DFT results

gaseous AlMe(OiPr), name: isopropoxo(methyl)aluminium
functional: ωB97M-V//ωB97X-D3(BJ)
Al 3s share of the extra electron's orbital in the relaxed anion: 38 %
Al 3p share of the extra electron's orbital in the relaxed anion: 31 %
C 2p share of the extra electron's orbital in the relaxed anion: 11 %
O 2p share of the extra electron's orbital in the relaxed anion: 4 %
share of the extra electron's orbital in the relaxed anion that lies outside the free atoms' occupied shells: 9 %
root-mean-square radius of the extra electron's orbital in the relaxed anion: 2.2 Å

gaseous AlMe(NHtBu), name: (tert-butylamido)(methyl)aluminium
functional: ωB97M-V//ωB97X-D3(BJ)
Al 3s share of the extra electron's orbital in the relaxed anion: 38 %
Al 3p share of the extra electron's orbital in the relaxed anion: 33 %
C 2p share of the extra electron's orbital in the relaxed anion: 9 %
H 1s share of the extra electron's orbital in the relaxed anion: 5 %
share of the extra electron's orbital in the relaxed anion that lies outside the free atoms' occupied shells: 9 %
root-mean-square radius of the extra electron's orbital in the relaxed anion: 2.2 Å